DFT results

At the PBEsol on r²SCAN+rVV10 geometries level, (Sc, Sb) co-doped anatase TiO2 (4 Sc_Ti + 4 Sb_Ti in 8 f.u.) (lowest-energy config. found, stress = 0, SG I-4m2, ideal anatase axes, a ≤ b) (remark: this method missed its lab check) shows an optical permittivity along a of 4.16, an optical permittivity along b of 4.16 and an optical permittivity along c of 4.08.

According to LDA, perovskite-structured SrTiO3 ((001) epitaxial film at a biaxial misfit strain of -2%, I4cm phase, pseudocubic axes chosen so that a ≤ b) (remark: the same calculation in PBEsol on the r2SCAN+rVV10 structure missed its lab check) has an optical permittivity along a of 6.31, an optical permittivity along b of 6.31 and an optical permittivity along c of 5.99.

At the PBEsol on r²SCAN+rVV10 geometries level, a rock-salt MgO supercell with 1 of its 16 Mg atoms replaced by Be ((111)-oriented film under 0% biaxial strain, space group R3m, pseudocubic setting with a ≤ b ≤ c) (remark: this method missed its lab check) shows an optical permittivity along a of 3.18, an optical permittivity along b of 3.18 and an optical permittivity along c of 3.18.

According to GGA-PBEsol, perovskite-structured AgTaO3 (sp. gr. R-3c, zero applied stress, pseudo-cubic basis with c ≥ b ≥ a) (remark: the same calculation in PBEsol on the r2SCAN+rVV10 structure missed its lab check) has an optical permittivity along a of 6.93, an optical permittivity along b of 6.93 and an optical permittivity along c of 6.98.